## tetragonal Cl2FRb (P4/mmm, tetragonal)
DFT-HSE06 results
formation energy per atom: -1.40 eV atom⁻¹

## FrZnBi (P-6m2)
DFT-HSE06 results
remark: doubtful: it includes the strain energy of another functional's geometry
formation energy per atom: -0.31 eV atom⁻¹

## hexagonal Al3Hf2Ru (P6_3/mmc, hexagonal)
vdW-DF-cx results
remark: doubtful: it includes the strain energy of another functional's geometry
formation energy per atom: -0.56 eV atom⁻¹

## ZrTiSiGe (Pm)
DFT-r2SCAN results
formation energy per atom: -0.78 eV atom⁻¹